Formula	Symmetry	Case	Theory	Remark	Result
Ti7NbN8	Fm-3m	dilute Rh solute	DFT-r2SCAN	it replaces Nb; with a chemical potential of -1.65 eV for the replaced atom	heat of solution ΔH_sol from the pure element 2.45 eV
Mg2CdO3	P-3m1	(10-11) surface, ending in half a plane of Cd over O, from the bulk band edges	DFT-r2SCAN	-	electron affinity 2.37 eV
AlCu4Ga3Se8(0 0 1) surface	P1	terminated by Se over Ga, Se and Al, from the bulk band edges	DFT-HSE06	-	E_vac − E_VBM 5.74 eV
Co5PtS8(1 1 1) surface	F-43m	terminated by Pt over 3 S	DFT-r2SCAN	-	work function φ 5.60 eV
SrSiN2	P21/c	(110) surface, ending in N over Si, N and Sr, from the bulk band edges	DFT-r2SCAN	-	E_vac − E_VBM 4.36 eV
zinc-blende SeZn	-	F_Se	DD-RSH-CAM	-	(+/-) defect level above the top of the valence band 2.50 eV; (+/-) defect level below the bottom of the conduction band 0.55 eV
Bi-II(0 0 1) surface	-	terminated by Bi over Bi	r2SCAN+rVV10	-	direction-averaged surface stress (tensile positive) 0.1 N/m
LuP0.75V0.25O4	I4_1/amd	substitutionally disordered alloy	DFT-r2SCAN	-	atomic volume 11.8 Å3/atom
CdZnTe2	R3m	(11-20) surface, ending in CdZnTe2 over CdZnTe2, from the bulk band edges	r2SCAN+rVV10	-	electron affinity 4.09 eV
HfO2	Pca2_1	Ni diffusing interstitially, polar orthorhombic, q=+2, unpaired electrons: 2	DFT-r2SCAN	-	migration energy (Em) parallel to [0 0 1] 2.24 eV; upper-bound migration energy Em parallel to the (0 1 0) plane 2.69 eV; 3D migration energy Em (upper bound) 3.68 eV
GaN	P6_3mc	Pd diffusing interstitially, wurtzite, q=0	DFT-r2SCAN	-	E_mig within the (0 0 1) plane 0.64 eV; 3D migration energy Em (upper bound) 1.46 eV
AlBBaF2O3	P-62c	Be_B	r2SCAN with HSE06 band edges	further charges may be stable	zero-phonon line (ZPL) for electron capture at q = 0 6.67 eV; reorganisation energy λ for electron capture by a centre of charge 0 1.40 eV; average phonon energy for electron capture in charge state 0 64 meV; Huang–Rhys factor (lower bound) for electron capture in the 0 charge state 21.9; classical energy barrier to non-radiative electron capture by the defect in charge state 0 4.96 eV; PL band maximum ħω_max for radiative capture of a CBM electron in charge state 0 5.27 eV
bixbyite In2O3	-	Mg_In–V_In complex	DFT-HSE06	the host may rearrange around Mg_In–v_In(+1)	(+/0) defect level above the top of the valence band 0.71 eV; (+/0) defect level below the bottom of the conduction band 1.90 eV
Al2O3	C2/m	Mn migration by the interstitial mechanism, θ-phase, charge +2, unpaired electrons: 5	DFT-r2SCAN	-	migration energy (Em) parallel to [0 1 0] 0.87 eV; upper-bound migration energy Em parallel to the (2 0 -1) plane 1.70 eV; 3D migration energy Em (upper bound) 2.00 eV
Al2Er(1 1 1) surface	Fd-3m	terminated by Er over Al and, on the other side, terminated by 3 Al over Er	DFT-r2SCAN	-	mean surface energy γ 1.43 J m-2; directionally averaged mean tensile surface stress f 1.3 N/m
As2BK3(0 0 1) surface	C2/c	terminated by K over As, from the bulk band edges	DFT-HSE06	-	electron affinity 0.51 eV
Ag2AsCuO4	P1	O_i	r2SCAN with HSE06 band edges	further charges may be stable	number of unpaired electrons in the 0 charge state 0.00; number of unpaired electrons in the -1 charge state 1
L12 AlCu3(1 1 1) surface	Pm-3m	terminated by AlCu3 over AlCu3	DFT-r2SCAN	-	work function φ 4.86 eV
AcITe	Pmmn	-	r2SCAN+rVV10	-	monolayer thickness t (top to bottom atomic plane) 7.28 Å; stacking period per layer in the parent crystal 8.76 Å; closest interlayer contact distance 4.27 Å
AlInN2(1 0 0) surface	Pmc2_1	terminated by AlN over InN, from the bulk band edges	DFT-HSE06	-	electron affinity 4.10 eV
Ag2ScInO4	P-3m1	Sr on Ag's site	r2SCAN with HSE06 band edges	-	(+/0) defect level above the top of the valence band 2.13 eV; (+/0) defect level below the bottom of the conduction band 0.05 eV
MgO5Te2	Pbcn	Nd_Te, at the allowed chemical potentials that minimize its formation energy	r2SCAN with HSE06 band edges	further charges may be stable	charge-state +1 formation energy (EF at the VB maximum) 3.16 eV; charge-state 0 formation energy (EF at the VB maximum) 2.73 eV; charge-state -1 formation energy (EF at the VB maximum) 3.55 eV
Ba3BiRuIrO9	Cc	(110) surface, ending in BaBi1.5 (out of Ba2Bi2) over O, 2 O and 2 O and, on the other side, ending in BaBi0.5 (out of Ba2Bi2) over O and 2 O	DFT-r2SCAN	-	mean surface energy γ 0.70 J m-2; directionally averaged mean tensile surface stress f 1.0 N/m
Li8N2Se	I4_1md	Si_N	r2SCAN with HSE06 band edges	further charges may be stable	zero-phonon line (ZPL) for hole capture at q = -1 2.25 eV; structural relaxation energy after a defect of charge -1 captures a hole 0.63 eV; average phonon energy for hole capture in charge state -1 68 meV; lower limit on the Huang–Rhys factor for hole capture by a center of charge -1 9.2; classical hole capture barrier (q = -1) 1.06 eV; PL band maximum ħω_max for radiative capture of a VBM hole in charge state -1 1.63 eV
O2Pr2Te	I4/mmm	H_i	DFT-HSE06	4f levels left out	(+/-) defect level above the top of the valence band 0.93 eV; (+/-) defect level below the bottom of the conduction band 1.43 eV
AgCuHgS4Sn(1 0 3) surface	I-4	terminated by half a plane of Ag over S	DFT-r2SCAN	-	work function φ 5.36 eV
β-As2BaZn2(0 0 1) surface	I4/mmm	terminated by half a plane of Ba over As	DFT-r2SCAN	-	direction-averaged surface stress (tensile positive) -0.6 N/m
2H-WS2	P63/mmc	Zn on W's site	r2SCAN+rVV10 with HSE06 band edges	further charges may be stable	(0/-) defect level above the top of the valence band 0.32 eV; (0/-) defect level below the bottom of the conduction band 1.26 eV; (-/2-) defect level above the top of the valence band 1.06 eV; (-/2-) defect level below the bottom of the conduction band 0.51 eV
beta-Ga2O3	-	S_O–Zn_Ga complex	PBE0	S_O–Zn_Ga(+5) can rearrange into a lower defect; S_O–Zn_Ga(+5) has rearranged away from the named sites; S_O–Zn_Ga(+5) may not be converged; the host may rearrange around S_O–Zn_Ga(+5); S_O(+4) may not be converged; the host may rearrange around S_O(+4)	binding energy (S_O^{••••} + Zn_Ga^{•} -> (S_O-Zn_Ga)^{•••••}, energy released on pairing) 3.43 eV
ScTa0.5Nb0.5O4	P2/c	substitutionally disordered alloy	DFT-HSE06	-	calculated Eg (with SOC) 5.29 eV; calculated bowing constant of the band gap 0.80 eV
F6MnNb	Fm-3m	V_F^{×}, fluorine-rich environment	r2SCAN+U	-	total magnetic moment change ΔM 1 μB
Al4C2SeS	I-4	Al vacancy	DFT-HSE06	-	(3+/2+) defect level above the top of the valence band 0.29 eV; (3+/2+) defect level below the bottom of the conduction band 2.00 eV; (2+/+) defect level above the top of the valence band 0.77 eV; (2+/+) defect level below the bottom of the conduction band 1.52 eV; (+/-) defect level above the top of the valence band 1.23 eV; (+/-) defect level below the bottom of the conduction band 1.05 eV